Within LAK ΔSCF on r2SCAN geometries, a Pt atom (bonded to 1 N at 1.96 Å, 7 Pt at 2.71 to 2.83 Å and 1 Hf at 3.50 Å; bonded to the added N; in the electrode's outer plane) at interstitial N (0.9 Å outside the electrode's outer plane) in a stack of HfO₂ (amorphous) between the (111) faces of two platinum electrodes (remark: atoms' shifts narrowly missed their lab check; one small model of the interface; the stack has a lower, rebuilt form) is found to have a core-level Pt 4f binding-energy shift (relative to the same atom without the defect) of 0.80 eV.